DFT results

Within DFT (r2SCAN), neutral interstitial Cs (Cs_i) in CsVN2 (Fd-3m) (32 atoms/cell) is found to have a theoretical max. energy gap near EF of 0.731 eV and a theoretical E_gap (HOMO-LUMO) of 0.000 eV.
Within DFT (r2SCAN), neutral interstitial In (In_i) in Mg3Rh3In (R-3m) (28-atom simulation cell, with respect to the elemental phases) is found to have a formation energy of -0.80 eV.
Rh substituting for Ge in kesterite Cu2ZnGeS4 (I-4) (1 in 4) was studied in DFT-PBEsol, where its net spin magnetic moment per cell equals 1 μ_B and its maximum atom-resolved spin moment equals 0.441 μ_B.
Within hybrid DFT (HSE06), a Li atom occupying a Ni lattice site (Li_Ni) in CoNi2Ga6 (P-3m1) (1 out of 8) (remark: doubtful: it includes the strain energy of another functional's geometry) is found to have a substitution energy E_sub of 1.15 eV.
Y3Sc3RhSi2 (P-62m) was studied in hybrid DFT (HSE06) (remark: doubtful: it includes the strain energy of another functional's geometry), where its formation energy equals -0.77 eV/atom.
Within DFT (r2SCAN), a neutral manganese-on-yttrium antisite in cubic Co4MnY (F-43m, no. 216) (24-atom cell) is found to have a density of states N(E) averaged over approximately EF ± 0.4 eV of 0.774 states/eV per atom, a spin polarisation in the vicinity of the Fermi level of -62.83 %, a net spin magnetic moment per cell of 45.78 μ_B and a maximum atom-resolved spin moment of 3.971 μ_B.
Within hybrid DFT (HSE06), P substituting for Se (next to 3 Pd) in a sheet of PdSnSe3 (1 in 12) (remark: doubtful: it includes the strain energy of another functional's geometry) is found to have a substitution energy E_sub of 0.34 eV.
Within hybrid DFT (HSE06), the (010) facet of IrPTe (Pca21) (6.1 Å slab) is found to have a theoretical lowest direct bandgap of 1.601 eV.
Within r²SCAN+rVV10, neutral interstitial H (H_i) in MnFeNi2 (P4/mmm) (32-atom simulation cell, with respect to the elemental phases) is found to have a formation energy of 0.11 eV.
Within SevenNet-0 (machine-learned potential), Ga5Al3N7P (P3m1) is found to have an isotropic shear modulus μ (Hill approximation) of 68.90 GPa, a modulus of elasticity (Hill average) of 180.1 GPa, a c11 of 249.2 GPa, a c12 of 107.0 GPa, a c13 of 98.45 GPa and a c33 of 296.5 GPa.
P substituting for O in MoO2 (Fm-3m) (1 in 32) was studied in PBEsol+DMFT, where its largest local d moment surviving at long times in the paramagnet equals 1.845 μ_B and its highest instantaneous on-site magnetic moment of the d electrons equals 2.182 μ_B.
Within AK13, Hg2Al3GaSe4 (Cm) is found to have a hole effective mass mh* harmonically averaged over directions of 1.618 mₑ.